DFT results

Crystal, Case, Method, Remark, Result
a-InGaZnO (In:Ga:Zn = 4:1:1), "O atom (neighbours In at 2.09 Å (which has 6 O), In at 2.10 Å (5 O), In at 2.11 Å (6 O)), defect-free, melt-quenched sample 5, broadened by 1 eV, energy scale aligned to the experimental peak of ZnO", LAK with a full core hole on r2SCAN geometries, such values missed their lab check; a learned potential made the glass, "O K-edge absorption onset at a cross section of 0.25 Mb 531.35 eV; center of mass of the O K-edge XAS spectrum between 528 and 548 eV 538.07 eV; E_peak (O K-edge XAS, peak 1 of 2) 533.1 eV; photon energy of O K-edge absorption peak 2 of 2 537.8 eV"
amorphous In-Ga oxide (In:Ga = 1:5), "O atom (neighbours Ga at 1.83 Å (which has 4 O), Ga at 2.01 Å (5 O), In at 2.24 Å (5 O); 3.27 Å from the defect) at an O vacancy (charge 0; the missing O was bonded to 2 In and 2 Ga; nearest metals In at 2.0 Å, In at 2.0 Å, Ga at 2.1 Å, Ga at 2.5 Å and Ga at 3.1 Å), 1 eV broadening, energy scale calibrated to ZnO's measured peak", LAK with a full core hole on r2SCAN geometries, such values missed their lab check; a learned potential made the glass, "O K-edge absorption onset at a cross section of 0.25 Mb 531.65 eV; center of mass of the O K-edge XAS spectrum between 528 and 548 eV 538.49 eV; E_peak (O K-edge XAS, peak 1 of 2) 534.2 eV; photon energy of O K-edge absorption peak 2 of 2 540.4 eV"
amorphous ternary oxide containing gallium and zinc in a mole ratio of 2 to 1, "O atom (neighbours Ga at 1.85 Å (which has 4 O), Zn at 1.94 Å (4 O), Zn at 2.09 Å (4 O), Zn at 2.14 Å (2 O); 2.93 Å from the defect) at an O vacancy (charge 0; the missing O was bonded to 1 Ga and 2 Zn; nearest metals Zn at 1.3 Å, Ga at 1.8 Å, Zn at 2.8 Å, Ga at 3.0 Å and Zn at 3.1 Å), broadening of 1 eV, energy axis shifted so the ZnO peak matches experiment", LAK with a full core hole on r2SCAN geometries, such values missed their lab check; a learned potential made the glass; includes a lasting rearrangement of the glass, "O K-edge absorption onset at a cross section of 0.25 Mb 531.80 eV; center of mass of the O K-edge XAS spectrum between 528 and 548 eV 538.21 eV; E_peak (O K-edge XAS, peak 1 of 2) 535.0 eV; photon energy of O K-edge absorption peak 2 of 2 543.9 eV"
a-InGaZnO (In:Ga:Zn = 2:3:1), "O atom (neighbours Ga at 1.83 Å (which has 4 O), Ga at 1.92 Å (5 O), In at 2.40 Å (6 O)), defect-free, melt-quenched sample 4, broadened by 1 eV, energy scale aligned to the experimental peak of ZnO", r2SCAN with a full core hole, such values missed their lab check; a learned potential made the glass, "O K-edge absorption onset at a cross section of 0.25 Mb 532.08 eV; center of mass of the O K-edge XAS spectrum between 528 and 548 eV 538.58 eV; E_peak (O K-edge XAS, peak 1 of 4) 534.1 eV; photon energy of O K-edge absorption peak 2 of 4 536.6 eV; E_peak (O K-edge absorption, peak 3 of 4) 539.6 eV; 4th peak energy in O K-XANES (of 4 peaks) 545.9 eV"
amorphous ternary oxide containing indium and gallium in a mole ratio of 2 to 1, "mean spectrum of 8 random O atoms, defect-free, melt-quenched sample 3, broadened by 1 eV, energy scale aligned to the experimental peak of ZnO", r2SCAN with a full core hole, such values missed their lab check; a learned potential made the glass, "O K-edge absorption onset at a cross section of 0.25 Mb 531.49 eV; center of mass of the O K-edge XAS spectrum between 528 and 548 eV 538.36 eV; E_peak (O K-edge XAS, peak 1 of 2) 533.3 eV; photon energy of O K-edge absorption peak 2 of 2 538.8 eV"
amorphous ternary oxide containing gallium and zinc in a mole ratio of 5 to 1, "O atom (neighbours Ga at 1.83 Å (which has 4 O), Ga at 1.87 Å (5 O), Zn at 2.07 Å (5 O)), defect-free, melt-quenched sample 2, broadened by 1 eV, energy scale aligned to the experimental peak of ZnO", LAK with a full core hole on r2SCAN geometries, such values missed their lab check; a learned potential made the glass, "O K-edge absorption onset at a cross section of 0.25 Mb 532.68 eV; center of mass of the O K-edge XAS spectrum between 528 and 548 eV 538.56 eV; E_peak (O K-edge XAS, peak 1 of 2) 535.0 eV; photon energy of O K-edge absorption peak 2 of 2 537.4 eV"
amorphous InGaZnO4 (a-InGaZnO4), "O atom (neighbours Ga at 1.85 Å (which has 4 O), In at 2.06 Å (5 O), In at 2.13 Å (6 O)), defect-free, melt-quenched sample 5, broadened by 1 eV, energy scale aligned to the experimental peak of ZnO", LAK with a full core hole on r2SCAN geometries, such values missed their lab check; a learned potential made the glass, "O K-edge absorption onset at a cross section of 0.25 Mb 531.92 eV; center of mass of the O K-edge XAS spectrum between 528 and 548 eV 538.49 eV; E_peak (O K-edge XAS, peak 1 of 2) 533.7 eV; photon energy of O K-edge absorption peak 2 of 2 537.2 eV"
a-InGaZnO (In:Ga:Zn = 10:1:1), "O atom (neighbours In at 2.11 Å (which has 5 O), In at 2.15 Å (6 O), In at 2.23 Å (4 O), In at 2.38 Å (6 O); 1.89 Å from the defect) at an O vacancy (charge 0; the missing O was bonded to 3 In; nearest metals In at 2.1 Å, In at 2.2 Å, In at 2.8 Å, In at 3.6 Å and In at 3.6 Å), broadening of 1 eV, energy axis shifted so the ZnO peak matches experiment", r2SCAN with a full core hole, such values missed their lab check; a learned potential made the glass; it may ionize in a larger cell; includes a lasting rearrangement of the glass, "O K-edge absorption onset at a cross section of 0.25 Mb 530.80 eV; center of mass of the O K-edge XAS spectrum between 528 and 548 eV 538.39 eV; E_peak (O K-edge XAS, peak 1 of 2) 533.3 eV; photon energy of O K-edge absorption peak 2 of 2 539.0 eV"
a-InGaZnO (In:Ga:Zn = 1:3:6), "O atom (neighbours Zn at 1.95 Å (which has 4 O), Zn at 1.96 Å (4 O), Zn at 2.01 Å (4 O), Zn at 2.11 Å (4 O); 2.0 Å from the defect) at an O vacancy (charge +2; the missing O was bonded to 1 Ga and 3 Zn; nearest metals Zn at 2.0 Å, Zn at 2.1 Å, Zn at 2.1 Å, Ga at 2.5 Å and Zn at 3.2 Å), broadening of 1 eV, energy axis shifted so the ZnO peak matches experiment", LAK with a full core hole on r2SCAN geometries, such values missed their lab check; a learned potential made the glass, "O K-edge absorption onset at a cross section of 0.25 Mb 531.70 eV; center of mass of the O K-edge XAS spectrum between 528 and 548 eV 538.53 eV; E_peak (O K-edge XAS, peak 1 of 4) 533.0 eV; photon energy of O K-edge absorption peak 2 of 4 536.8 eV; E_peak (O K-edge absorption, peak 3 of 4) 541.8 eV; 4th peak energy in O K-XANES (of 4 peaks) 545.3 eV"
a-InGaZnO (In:Ga:Zn = 1:4:1), "O atom (neighbours Ga at 1.84 Å (which has 4 O), Ga at 1.86 Å (4 O), Ga at 2.05 Å (5 O), In at 2.50 Å (7 O)), defect-free, melt-quenched sample 5, broadened by 1 eV, energy scale aligned to the experimental peak of ZnO", r2SCAN with a full core hole, such values missed their lab check; a learned potential made the glass, "O K-edge absorption onset at a cross section of 0.25 Mb 533.15 eV; center of mass of the O K-edge XAS spectrum between 528 and 548 eV 538.86 eV; E_peak (O K-edge XAS, peak 1 of 2) 535.1 eV; photon energy of O K-edge absorption peak 2 of 2 540.1 eV"
a-InGaZnO (In:Ga:Zn = 1:3:2), "O atom (neighbours Ga at 1.93 Å (which has 5 O), Ga at 1.99 Å (5 O), Ga at 2.03 Å (4 O), In at 2.28 Å (5 O); 2.35 Å from the defect) at an O vacancy (charge 0; the missing O was bonded to 1 In and 2 Ga; nearest metals Ga at 1.6 Å, Ga at 1.8 Å, In at 2.5 Å, Ga at 3.0 Å and Zn at 3.2 Å), broadening of 1 eV, energy axis shifted so the ZnO peak matches experiment", r2SCAN with half a core hole, such values missed their lab check; a learned potential made the glass, "O K-edge absorption onset at a cross section of 0.25 Mb 531.94 eV; center of mass of the O K-edge XAS spectrum between 528 and 548 eV 539.27 eV; E_peak (O K-edge XAS, peak 1 of 2) 534.5 eV; photon energy of O K-edge absorption peak 2 of 2 543.5 eV"
amorphous ternary oxide containing indium and gallium in a mole ratio of 1 to 2, "O atom (neighbours Ga at 1.90 Å (which has 5 O), Ga at 1.91 Å (5 O), In at 2.15 Å (5 O)), defect-free, melt-quenched sample 5, broadened by 1 eV, energy scale aligned to the experimental peak of ZnO", r2SCAN with a full core hole, such values missed their lab check; a learned potential made the glass, "O K-edge absorption onset at a cross section of 0.25 Mb 531.91 eV; center of mass of the O K-edge XAS spectrum between 528 and 548 eV 539.12 eV; E_peak (O K-edge XAS, peak 1 of 3) 534.0 eV; photon energy of O K-edge absorption peak 2 of 3 537.3 eV; E_peak (O K-edge absorption, peak 3 of 3) 540.9 eV"
amorphous ternary oxide containing indium and zinc in a mole ratio of 2 to 1, "O atom (neighbours Zn at 1.96 Å (which has 5 O), In at 2.07 Å (5 O), In at 2.25 Å (6 O), In at 2.30 Å (6 O)), defect-free, melt-quenched sample 5, broadened by 1 eV, energy scale aligned to the experimental peak of ZnO", r2SCAN with half a core hole, such values missed their lab check; a learned potential made the glass, "O K-edge absorption onset at a cross section of 0.25 Mb 531.50 eV; center of mass of the O K-edge XAS spectrum between 528 and 548 eV 538.55 eV; E_peak (O K-edge XAS, peak 1 of 4) 534.8 eV; photon energy of O K-edge absorption peak 2 of 4 538.8 eV; E_peak (O K-edge absorption, peak 3 of 4) 542.8 eV; 4th peak energy in O K-XANES (of 4 peaks) 545.2 eV"
amorphous In-Ga oxide (In:Ga = 3:1), "O atom (of a hydroxyl; neighbours Ga at 1.97 Å (which has 5 O), In at 2.13 Å (4 O), In at 2.60 Å (6 O); H at 0.988 Å; 0.99 Å from the defect) at interstitial H (charge +1; as a hydroxyl; nearest metals Ga at 2.5 Å, In at 2.6 Å, In at 2.9 Å, In at 3.0 Å and In at 3.1 Å), 1 eV broadening, energy scale calibrated to ZnO's measured peak", r2SCAN with half a core hole, such values missed their lab check; a learned potential made the glass, "O K-edge absorption onset at a cross section of 0.25 Mb 533.35 eV; center of mass of the O K-edge XAS spectrum between 528 and 548 eV 540.07 eV; E_peak (O K-edge XAS, peak 1 of 2) 539.3 eV; photon energy of O K-edge absorption peak 2 of 2 542.3 eV"
a-InGaZnO (In:Ga:Zn = 2:1:2), "O atom (neighbours In at 2.09 Å (which has 4 O), In at 2.12 Å (5 O), Zn at 2.17 Å (4 O), In at 2.18 Å (5 O); 2.32 Å from the defect) at an O vacancy (charge +2; the missing O was bonded to 2 In, 1 Ga and 1 Zn; nearest metals Ga at 2.1 Å, Zn at 2.4 Å, In at 2.4 Å, In at 2.7 Å and Ga at 3.0 Å), broadening of 1 eV, energy axis shifted so the ZnO peak matches experiment", r2SCAN with a full core hole, such values missed their lab check; a learned potential made the glass; includes a lasting rearrangement of the glass, "O K-edge absorption onset at a cross section of 0.25 Mb 531.74 eV; center of mass of the O K-edge XAS spectrum between 528 and 548 eV 538.34 eV; E_peak (O K-edge XAS, peak 1 of 3) 532.9 eV; photon energy of O K-edge absorption peak 2 of 3 537.5 eV; E_peak (O K-edge absorption, peak 3 of 3) 542.6 eV"
amorphous ternary oxide containing gallium and zinc in a mole ratio of 1 to 1, "O atom (neighbours Ga at 1.90 Å (which has 4 O), Zn at 2.01 Å (4 O), Zn at 2.07 Å (4 O), Ga at 2.11 Å (5 O)), defect-free, melt-quenched sample 2, broadened by 1 eV, energy scale aligned to the experimental peak of ZnO", r2SCAN with a full core hole, such values missed their lab check; a learned potential made the glass, "O K-edge absorption onset at a cross section of 0.25 Mb 532.63 eV; center of mass of the O K-edge XAS spectrum between 528 and 548 eV 538.53 eV; E_peak (O K-edge XAS, peak 1 of 2) 534.3 eV; photon energy of O K-edge absorption peak 2 of 2 537.3 eV"
amorphous ternary oxide containing gallium and zinc in a mole ratio of 1 to 5, "O atom (neighbours Ga at 1.88 Å (which has 4 O), Zn at 1.95 Å (4 O), Zn at 1.99 Å (4 O), Zn at 2.01 Å (5 O)), defect-free, melt-quenched sample 3, broadened by 1 eV, energy scale aligned to the experimental peak of ZnO", LAK with a full core hole on r2SCAN geometries, such values missed their lab check; a learned potential made the glass, "O K-edge absorption onset at a cross section of 0.25 Mb 532.52 eV; center of mass of the O K-edge XAS spectrum between 528 and 548 eV 539.10 eV; E_peak (O K-edge XAS, peak 1 of 3) 534.4 eV; photon energy of O K-edge absorption peak 2 of 3 538.0 eV; E_peak (O K-edge absorption, peak 3 of 3) 544.7 eV"
amorphous ternary oxide containing gallium and zinc in a mole ratio of 1 to 2, "O atom (neighbours Ga at 1.80 Å (which has 4 O), Ga at 1.89 Å (4 O), Zn at 1.98 Å (4 O)), defect-free, melt-quenched sample 3, broadened by 1 eV, energy scale aligned to the experimental peak of ZnO", LAK with a full core hole on r2SCAN geometries, such values missed their lab check; a learned potential made the glass, "O K-edge absorption onset at a cross section of 0.25 Mb 532.37 eV; center of mass of the O K-edge XAS spectrum between 528 and 548 eV 538.86 eV; E_peak (O K-edge XAS, peak 1 of 2) 537.2 eV; photon energy of O K-edge absorption peak 2 of 2 546.2 eV"
amorphous ternary oxide containing indium and zinc in a mole ratio of 1 to 5, "O atom (of a hydroxyl; neighbours Zn at 1.99 Å (which has 5 O), Zn at 2.03 Å (4 O), Zn at 2.15 Å (5 O); H at 0.967 Å; 0.97 Å from the defect) at interstitial H (charge +1; as a hydroxyl; nearest metals Zn at 2.2 Å, Zn at 2.3 Å, Zn at 2.5 Å, Zn at 2.8 Å and Zn at 2.9 Å), broadening of 1 eV, energy axis shifted so the ZnO peak matches experiment", r2SCAN with half a core hole, such values missed their lab check; a learned potential made the glass, "O K-edge absorption onset at a cross section of 0.25 Mb 532.66 eV; center of mass of the O K-edge XAS spectrum between 528 and 548 eV 540.19 eV; E_peak (O K-edge XAS, peak 1 of 3) 536.2 eV; photon energy of O K-edge absorption peak 2 of 3 539.5 eV; E_peak (O K-edge absorption, peak 3 of 3) 541.7 eV"
a-InGaZnO (In:Ga:Zn = 1:1:2), "O atom (of a hydroxyl; neighbours Ga at 1.93 Å (which has 4 O), Zn at 2.06 Å (4 O), In at 2.31 Å (6 O); H at 0.982 Å; 0.98 Å from the defect) at interstitial H (charge +1; as a hydroxyl; nearest metals Ga at 2.4 Å, Zn at 2.5 Å, Ga at 2.7 Å, Zn at 2.8 Å and In at 2.9 Å), broadening of 1 eV, energy axis shifted so the ZnO peak matches experiment", r2SCAN with half a core hole, such values missed their lab check; a learned potential made the glass, O K-edge absorption onset at a cross section of 0.25 Mb 534.40 eV; center of mass of the O K-edge XAS spectrum between 528 and 548 eV 540.30 eV; photon energy hν of the single maximum in the O K-edge photoabsorption cross-section 539.7 eV
amorphous ternary oxide containing indium and zinc in a mole ratio of 1 to 1, "O atom (neighbours In at 2.05 Å (which has 5 O), Zn at 2.16 Å (5 O), In at 2.18 Å (6 O), In at 2.22 Å (6 O)), defect-free, melt-quenched sample 6, broadened by 1 eV, energy scale aligned to the experimental peak of ZnO", r2SCAN with a full core hole, such values missed their lab check; a learned potential made the glass, "O K-edge absorption onset at a cross section of 0.25 Mb 531.51 eV; center of mass of the O K-edge XAS spectrum between 528 and 548 eV 538.37 eV; E_peak (O K-edge XAS, peak 1 of 4) 533.4 eV; photon energy of O K-edge absorption peak 2 of 4 537.9 eV; E_peak (O K-edge absorption, peak 3 of 4) 540.9 eV; 4th peak energy in O K-XANES (of 4 peaks) 546.3 eV"
a-InGaZnO (In:Ga:Zn = 3:1:2), "O atom (of a hydroxyl; neighbours In at 2.08 Å (which has 6 O), In at 2.13 Å (6 O), Zn at 2.15 Å (5 O); H at 1.005 Å; 1.01 Å from the defect) at interstitial H (charge +1; as a hydroxyl; nearest metals In at 2.5 Å, Ga at 2.5 Å, In at 2.6 Å, In at 2.7 Å and Zn at 2.8 Å), broadening of 1 eV, energy axis shifted so the ZnO peak matches experiment", r2SCAN with half a core hole, such values missed their lab check; a learned potential made the glass, "O K-edge absorption onset at a cross section of 0.25 Mb 533.12 eV; center of mass of the O K-edge XAS spectrum between 528 and 548 eV 540.37 eV; E_peak (O K-edge XAS, peak 1 of 3) 534.3 eV; photon energy of O K-edge absorption peak 2 of 3 540.2 eV; E_peak (O K-edge absorption, peak 3 of 3) 542.1 eV"
amorphous ternary oxide containing indium and zinc in a mole ratio of 5 to 1, "O atom (neighbours Zn at 1.90 Å (which has 4 O), In at 2.05 Å (5 O), In at 2.21 Å (4 O), In at 2.38 Å (6 O); 2.36 Å from the defect) at an O vacancy (charge 0; the missing O was bonded to 3 In; nearest metals In at 1.8 Å, In at 1.9 Å, In at 2.4 Å, Zn at 3.0 Å and In at 3.8 Å), broadening of 1 eV, energy axis shifted so the ZnO peak matches experiment", r2SCAN with half a core hole, such values missed their lab check; a learned potential made the glass, "O K-edge absorption onset at a cross section of 0.25 Mb 531.17 eV; center of mass of the O K-edge XAS spectrum between 528 and 548 eV 538.33 eV; E_peak (O K-edge XAS, peak 1 of 4) 532.4 eV; photon energy of O K-edge absorption peak 2 of 4 534.9 eV; E_peak (O K-edge absorption, peak 3 of 4) 538.3 eV; 4th peak energy in O K-XANES (of 4 peaks) 544.6 eV"
a-InGaZnO (In:Ga:Zn = 2:1:3), "O atom (neighbours Zn at 1.91 Å (which has 4 O), Zn at 1.91 Å (4 O), In at 2.02 Å (5 O)), defect-free, melt-quenched sample 5, broadened by 1 eV, energy scale aligned to the experimental peak of ZnO", LAK with a full core hole on r2SCAN geometries, such values missed their lab check; a learned potential made the glass, "O K-edge absorption onset at a cross section of 0.25 Mb 531.49 eV; center of mass of the O K-edge XAS spectrum between 528 and 548 eV 538.28 eV; E_peak (O K-edge XAS, peak 1 of 3) 533.9 eV; photon energy of O K-edge absorption peak 2 of 3 536.1 eV; E_peak (O K-edge absorption, peak 3 of 3) 542.2 eV"
amorphous ternary oxide containing indium and gallium in a mole ratio of 1 to 1, "O atom (of a hydroxyl; neighbours Ga at 1.87 Å (which has 4 O), In at 2.16 Å (5 O); H at 0.996 Å; 1.0 Å from the defect) at interstitial H (charge +1; as a hydroxyl; nearest metals Ga at 2.3 Å, Ga at 2.5 Å, In at 2.7 Å, In at 2.8 Å and Ga at 3.3 Å), broadening of 1 eV, energy axis shifted so the ZnO peak matches experiment", r2SCAN with a full core hole, such values missed their lab check; a learned potential made the glass; includes a lasting rearrangement of the glass, "O K-edge absorption onset at a cross section of 0.25 Mb 533.48 eV; center of mass of the O K-edge XAS spectrum between 528 and 548 eV 539.63 eV; E_peak (O K-edge XAS, peak 1 of 2) 540.1 eV; photon energy of O K-edge absorption peak 2 of 2 544.6 eV"
a-InGaZnO (In:Ga:Zn = 1:2:1), "O atom (neighbours Ga at 1.75 Å (which has 3 O), Zn at 1.98 Å (4 O), In at 2.25 Å (6 O); 3.41 Å from the defect) at an O vacancy (charge +2; the missing O was bonded to 2 In and 1 Ga; nearest metals Ga at 2.4 Å, In at 2.4 Å, In at 2.4 Å, Zn at 3.0 Å and In at 3.6 Å), broadening of 1 eV, energy axis shifted so the ZnO peak matches experiment", LAK with a full core hole on r2SCAN geometries, such values missed their lab check; a learned potential made the glass, "O K-edge absorption onset at a cross section of 0.25 Mb 530.28 eV; center of mass of the O K-edge XAS spectrum between 528 and 548 eV 538.18 eV; E_peak (O K-edge XAS, peak 1 of 4) 530.8 eV; photon energy of O K-edge absorption peak 2 of 4 534.6 eV; E_peak (O K-edge absorption, peak 3 of 4) 537.9 eV; 4th peak energy in O K-XANES (of 4 peaks) 543.9 eV"
a-InGaZnO (In:Ga:Zn = 2:2:1), "O atom (neighbours Ga at 1.82 Å (which has 4 O), Ga at 2.06 Å (5 O), Zn at 2.06 Å (4 O), In at 2.25 Å (6 O)), defect-free, melt-quenched sample 7, broadened by 1 eV, energy scale aligned to the experimental peak of ZnO", r2SCAN with a full core hole, such values missed their lab check; a learned potential made the glass, "O K-edge absorption onset at a cross section of 0.25 Mb 532.23 eV; center of mass of the O K-edge XAS spectrum between 528 and 548 eV 538.95 eV; E_peak (O K-edge XAS, peak 1 of 4) 534.7 eV; photon energy of O K-edge absorption peak 2 of 4 538.8 eV; E_peak (O K-edge absorption, peak 3 of 4) 541.6 eV; 4th peak energy in O K-XANES (of 4 peaks) 545.7 eV"
a-InGaZnO (In:Ga:Zn = 2:1:1), "O atom (neighbours Zn at 2.07 Å (which has 4 O), In at 2.15 Å (5 O), In at 2.26 Å (5 O), In at 2.35 Å (6 O)), defect-free, melt-quenched sample 5, broadened by 1 eV, energy scale aligned to the experimental peak of ZnO", r2SCAN with a full core hole, such values missed their lab check; a learned potential made the glass, "O K-edge absorption onset at a cross section of 0.25 Mb 531.32 eV; center of mass of the O K-edge XAS spectrum between 528 and 548 eV 537.87 eV; E_peak (O K-edge XAS, peak 1 of 3) 533.3 eV; photon energy of O K-edge absorption peak 2 of 3 537.6 eV; E_peak (O K-edge absorption, peak 3 of 3) 545.8 eV"